We ran r2SCAN on an O vacancy with one H inside, in amorphous InGaO (cation ratio In:Ga = 1:2) (charge state +1, H–Ga bond 1.63 Å, H–In bonds 2.22 and 2.31 Å, shortest H–O distance 2.68 Å) (remark: a learned potential made the glass; this method's wavenumbers just missed their lab check) and found that its largest harmonic wavenumber of the hydrogen vibrations is 1654 1/cm and its Bader charge of the hydrogen atom is -0.50 e.